1. AgBSe2 in Cc: HSE06 calculated min. direct gap 2.49 eV, calculated SOC-corrected band gap 2.45 eV